Computed values

gas-phase reaction (CH3)2NNH2 → CH3NNH2 + CH3 by PBE0-D3(BJ) (remark: not checked against measurements) → Δ$_r$H(298 K) 253.9 kJ mol⁻¹, ΔS at 298 K and 1 bar 174 J/(mol K)
gas-phase reaction Cu(NMe2) → CuH + MeN=CH2 by CCSD(T)//PBE0-D3(BJ) (remark: not checked against measurements) → ΔH$_{rxn}$ at 298 K 69.4 kJ mol⁻¹
reaction of ZnCl$_2$ with SiH$_4$ to form Zn(SiH$_3$)Cl and HCl in the gas phase by PW6B95-D3(BJ)//ωB97X-D3(BJ) (remark: not checked against measurements) → Δ$_r$H(298 K) 82.0 kJ mol⁻¹
the gas-phase reaction YF3 + NH3 → YF2(NH2) + HF by ωB97M-V//PBE0-D3(BJ) (remark: not checked against measurements) → ΔH$_{rxn}$ at 298 K 127.0 kJ mol⁻¹, ΔG (298 K, 1 bar) 127 kJ mol⁻¹, ΔG (500 K, 1 bar) 126 kJ mol⁻¹, ΔG (700 K, 1 bar) 124 kJ mol⁻¹
gas-phase reaction AlH2(CH3) → Al(CH3) + H2 by ωB97M(2)//PBE0-D3(BJ) (remark: the same calculation in ωB97M-V missed its lab check) → Δ$_r$H(298 K) 114.7 kJ mol⁻¹
gas-phase ligand exchange between TiBr$_4$ and Al(CH$_3$)$_3$ to form Ti(CH$_3$)Br$_3$ and Al(CH$_3$)$_2$Br by CCSD(T)//ωB97X-D3(BJ) (remark: not checked against measurements) → Δ$_r$H(298 K) -10.6 kJ mol⁻¹
gas-phase ligand exchange Ti(N(CH3)2)3Cp + AlH3 → TiH(N(CH3)2)2Cp + AlH2(N(CH3)2) by ωB97M-V//ωB97X-D3(BJ) (remark: not checked against measurements) → Δ$_r$H(298 K) -29.9 kJ mol⁻¹, reaction free energy ΔG at 100 °C and 1 bar -36.8 kJ mol⁻¹, reaction free energy ΔG at 200 °C and 1 bar -39.3 kJ mol⁻¹, reaction free energy ΔG at 300 °C and 1 bar -41.9 kJ mol⁻¹, reaction free energy ΔG at 400 °C and 1 bar -44.6 kJ mol⁻¹
gas-phase reaction In(OtBu)3 + H2O → In(OH)(OtBu)2 + tBuOH by ωB97M-V//PBE0-D3(BJ) (remark: not checked against measurements) → ΔH$_{rxn}$ at 298 K 8.4 kJ mol⁻¹, ΔG (298 K, 1 bar) -5 kJ mol⁻¹, ΔG (500 K, 1 bar) -17 kJ mol⁻¹, ΔG (700 K, 1 bar) -30 kJ mol⁻¹
gas-phase reaction CH3C(CH2)NH2 → CH3CCH + NH3 by CCSD(T)//PBE0-D3(BJ) (remark: not checked against measurements) → Δ$_r$H(298 K) 124.2 kJ mol⁻¹
the gas-phase reaction Mo(acac)3 → Mo(acac)2 + acac, acac: acetylacetonate by rev-vdW-DF2//PBE0-D3(BJ) (remark: not checked against measurements) → Δ$_r$H(298 K) 415.0 kJ mol⁻¹
the gas-phase reaction MoCl4(thf)2 + H2 → MoHCl3(thf)2 + HCl, thf: tetrahydrofuran by r2SCAN-D4//PBE0-D3(BJ) (remark: not checked against measurements) → ΔH$_{rxn}$ at 298 K 122.6 kJ mol⁻¹
the gas-phase reaction Al(CH3CH(CH2)CH3)2(acac) → AlH(CH3CH(CH2)CH3)(acac) + CH3C(CH2)CH3, acac: acetylacetonate by r2SCAN-D4//PBE0-D3(BJ) (remark: the same calculation in ωB97M-V missed its lab check) → Δ$_r$H(298 K) 106.6 kJ mol⁻¹
formation of Ru(SiH₃)₂Cl₂(CO)₂ from RuCl₂(CO)₂ and Si₂H₆ by gas-phase oxidative addition by PBE0-D3(BJ)//ωB97X-D3(BJ) (remark: the same calculation in ωB97M-V missed its lab check on transition metals' reaction enthalpies; a species has a lower, rearranged form; the path may end in a higher isomer of the product; a species is a high-lying triplet, not what would really form) → Δ$_r$H(298 K) 26.9 kJ mol⁻¹
gas-phase reaction Ru(C6H6)(chd) → Ru(chd) + C6H6, chd: 1,3-cyclohexadiene by CCSD(T)//PBE0-D3(BJ) (remark: not checked against measurements) → Δ$_r$H(298 K) 331.3 kJ mol⁻¹
gas-phase reaction Al(CH2CHCH2)(CH3)2 → Al(CH2CHCH)(CH3) + CH4 by r2SCAN-D4//PBE0-D3(BJ) (remark: not checked against measurements) → Δ$_r$H(298 K) 98.9 kJ mol⁻¹
gas-phase reaction HfCp2Cl2 + SiH(OSiH3)3 → HfHCp2Cl + SiCl(OSiH3)3, second reactant: a molecular model of a hydride; surface modeled: silica by ωB97M-V//ωB97X-D3(BJ) (remark: not checked against measurements) → Δ$_r$H(298 K) 64.1 kJ mol⁻¹, reaction free energy ΔG at 100 °C and 1 bar 53.7 kJ mol⁻¹, reaction free energy ΔG at 200 °C and 1 bar 51.5 kJ mol⁻¹, reaction free energy ΔG at 300 °C and 1 bar 49.5 kJ mol⁻¹, reaction free energy ΔG at 400 °C and 1 bar 47.5 kJ mol⁻¹